First-principles data

- Ca2Sb (I4/mmm): r2SCAN bulk modulus B 38 GPa
- SrPbSe$_2$ (R$\bar{3}$m, no. 166): LDA bulk modulus B 54 GPa
- ScPb$_2$TaO$_6$ (Amm2, no. 38): SevenNet-0+D3(BJ) (machine-learned potential) bulk modulus B 112 GPa
- RuNiSi$_4$ (P4/mmm, no. 123): SevenNet-0 (machine-learned potential) bulk modulus B 139 GPa